DFT results

hydrogen-passivated Ge(100)-2×1 surface with a single H on every dimer atom, surface Ge atom (bonded to 3 Ge, and to Si of the adsorbate; level with the adsorbate-free surface's top heavy atom) beside the adsorbed product of the step Ge-H* + Si2Cl6 → Ge-Si(SiCl3)Cl2* + HCl (SiCl3 = trichlorosilyl), adsorption density 0.78 nm⁻² / HSE06 ΔSCF on r²SCAN+rVV10 geometries (remark: its lab check passed, but had no case like this; a 3p hole stands in for the 3d one; the product may have lower forms) / Ge 3d5/2 binding energy (referenced to the vacuum level of the adsorbate-free surface, calibrated to one measured line) 33.82 eV / Ge 3d5/2 CLS relative to the substrate component 0.11 eV
Cl:Si$_{0.5}$Ge$_{0.5}$(100)-(2×1) with both atoms of every dimer singly Cl-terminated, surface Ge atom (bonded to 2 Si and Ge, and to I of the adsorbate; 2.1 Å below the adsorbate-free surface's top heavy atom) beside reacted SiH2I2 (split into ClH2ISi (with Cl from the slab, with no bond to the surface) and I (on Ge)), adsorption density 0.82 nm⁻² / HSE06 ΔSCF on r²SCAN+rVV10 geometries (remark: its lab check passed, but had no case like this; one random arrangement of the alloy; a 3p hole stands in for the 3d one; other products may be lower) / Ge 3d5/2 binding energy (referenced to the vacuum level of the adsorbate-free surface, calibrated to one measured line) 35.50 eV / Ge 3d5/2 CLS relative to the substrate component 0.39 eV
amorphous HfO2 with 6.7 OH per nm², Ge atom (in Cl3Ge; bonded to 3 Cl, and to O of the surface) of reacted GeCl4 (split into Cl3Ge (on O) and Cl (on Hf)), coverage 0.84 per nm² / PBEsol ΔSCF on r²SCAN+rVV10 geometries (remark: its lab check passed, but had no case like this; one small patch, and a learned potential made the glass; a 3p hole stands in for the 3d one; other products may be lower) / Ge 3d5/2 binding energy (referenced to the vacuum level of the adsorbate-free surface, calibrated to one measured line) 37.12 eV
amorphous SiO$_2$ surface at a coverage of 4.1 OH per nm², Ge atom (in F2Ge; bonded to 2 F, and to 2 O of the surface) of the adsorbed product of the step O-H* + O-GeF3* → (O)2GeF2* + HF (earlier: GeF4 binds at O-H and loses F as HF), adsorption density 0.69 nm⁻² / r²SCAN ΔSCF on r²SCAN+rVV10 geometries (remark: its lab check passed, but had no case like this; one small patch, and a learned potential made the glass; the surface is metastable, as it has a lower form; a 3p hole stands in for the 3d one; the product may have lower forms) / Ge 3d5/2 binding energy (referenced to the vacuum level of the adsorbate-free surface, calibrated to one measured line) 39.43 eV